DFT results

When an N vacancy with added H near the interface of Si3N4 on the polar faces of Al0.25Ga0.75N (1.2 Å into the amorphous Si3N4 from interface 1, the metal face, (0001), of Al0.25Ga0.75N against Si3N4) is calculated with HSE06 (remark: one site in one model; the defect moves or rebonds away from this site; not checked against measurements), the H dissociation energy to an interstitial site 5.7 Å into a-Si3N4, EF at the Al0.25Ga0.75N CBM (positive if bound) is -0.82 eV.
When a 2-atom Mo cluster on bare GaAs(110) (lowest form found, including any reaction with the surface) is calculated with HSE06+D3(BJ)//r2SCAN+rVV10 (remark: the same calculation in r2SCAN+rVV10 missed its lab check; may include a change of the surface itself; an atom lies within the surface; it reacts with the surface, and a lower structure may well be missing), the binding energy per atom relative to isolated adatoms (positive = bound) is 0.53 eV.